Calculated properties

NiO, two-dimensional crystal by DFT-PBEsol → density of states within about 0.4 eV of the Fermi level 0.897 states/eV per atom, spin polarisation near the Fermi level -39.48 %, mean in-plane Young's modulus of the sheet 104.3 N/m, largest spin moment on one atom 0.818 μB
Ta2LaCs2O8 [#123], +0.8% uniaxial strain parallel to [100] by DFT-PBE (remark: doubtful: the average over energy may be far from the value at the Fermi level itself, and can even change the other way) → density of states within about 0.4 eV of the Fermi level 0.380 states/eV per atom
PbLi2GeS4 [#113] by DFT (LDA) → density of states within about 0.4 eV of the Fermi level 0.215 states/eV per atom
BePd [Pm-3m], on the lattice of MnPd by DFT-PBE → density of states within about 0.4 eV of the Fermi level 0.425 states/eV per atom, Drude plasma energy (mean over directions) 6.493 eV, resistivity times mean free path, ρλ (mean over directions) 8.626 10⁻¹⁶ Ω m²